First-principles data

Calculations on Ba2Ca2SbBiS [I4mm] with r2SCAN (remark: doubtful) yield a mh* (harmonic average over directions) of 0.267 m0.
With r2SCAN-L, we obtain for Sn₂Sr₃BaO₈ [Amm2] (remark: doubtful) a mh* (harmonic average over directions) of 1.508 m0.
With r2SCAN+rVV10+SOC, we obtain for SnHf₂SSe₅ [Cm] (remark: doubtful: the gap is so narrow that the bands may be inverted) a mh* (harmonic average over directions) of 0.265 m0.
Calculations on β-PbO with vdW-DF-C09 (remark: doubtful) yield a mh* (harmonic average over directions) of 6.364 m0.
Calculations on InPd₂Zr₂Sb [I-42d] with PBEsol (remark: doubtful) yield a mh* (harmonic average over directions) of 0.701 m0.
With LDA, we obtain for Ba2HfSe4 [I4/mmm] a mh* (harmonic average over directions) of 0.693 m0.
With r2SCAN+D3(BJ), we obtain for a 2D form of Tl₂O₂ClBr [Pmm2] (N = 2 layers) (remark: doubtful) a mh* (harmonic average over directions) of 1.886 m0.
With HISS, we obtain for Ag3SbO4 [P4122] a mh* (harmonic average over directions) of 1.945 m0.